Simulation summary

* orthorhombic WNbFe [#74]: LAK (remark: doubtful: it includes the strain energy of another functional's geometry) formation energy 0.5 eV atom⁻¹
* orthorhombic Ag2B [#58]: optB88-vdW cell volume per atom 15 Å³ per atom
* orthorhombic Mo2CuGa [#47]: DFT (PBEsol) formation energy 0.1 eV atom⁻¹
* hexagonal CsBeSb [#187]: LDA (VWN) CBM effective mass 0.26 m_0
* KTe [Pbam], on the lattice of RbTe: PBEsol+D4+SOC computed E_g (direct) 0.761 eV
* tetragonal La2PdZnAs2O2 [#115]: MACE-MPA-0 (machine-learned potential) second-order elastic constant C44 29.31 GPa, Poisson's ratio (Voigt–Reuss–Hill average) 0.330, isotropic aggregate V_P 4.248 km/s, polycrystalline shear wave velocity 2.141 km/s, elastic Debye temperature θ_D 270.5 K
* orthorhombic ordered PbGe0.25Sn0.75 [#35]: PET-MAD-S 1.6 (machine-learned potential) cell volume per atom 37 Å³ per atom
* cubic zinc(II) selenide: DFT-LDA computed electronic band gap 1.2 eV; vs observed: band gap 2.6 eV (cubic)